monoclinic ordered ZrTe₀.₅S₁.₅ (space group C2/m), at 600 K / r²SCAN+rVV10 / median speed (heat carriers along the worst direction): 1.3 km/s / median lifetime (heat carriers along the worst direction): 21 ps
monoclinic YCuSe₂ (space group C2/m), at 300 K / DFT (r2SCAN) / median speed (heat carriers along the worst direction): 1.5 km/s / median lifetime (heat carriers along the worst direction): 26 ps
orthorhombic UP₂S₇ (space group Fddd), at 300 K / r²SCAN+rVV10 / median speed (heat carriers along the best direction): 2.1 km/s / median lifetime (heat carriers along the best direction): 34 ps
orthorhombic Ba₂InGaSe₅ (space group Cmc2₁), at 300 K / r²SCAN+rVV10 / median speed (heat carriers along the best direction): 1.1 km/s / median lifetime (heat carriers along the best direction): 3.0 ps
triclinic CuWO4 (space group P-1), at 300 K / DFT (r2SCAN) / median speed (heat carriers along the worst direction): 1.2 km/s / median lifetime (heat carriers along the worst direction): 12 ps
monoclinic K₂MgSn₂S₆ (space group C2/m), at 300 K / r²SCAN+rVV10 / median speed (heat carriers along the best direction): 2.2 km/s / median lifetime (heat carriers along the best direction): 6.7 ps
2H-WTe₂, at 300 K / r²SCAN+rVV10 / median speed (heat carriers along the best direction): 1.7 km/s / median lifetime (heat carriers along the best direction): 46 ps
orthorhombic Ba₂ZnSb₂ (space group Cmc2₁), at 300 K / r²SCAN+rVV10 / median speed (heat carriers along the best direction): 1.5 km/s / median lifetime (heat carriers along the best direction): 8.9 ps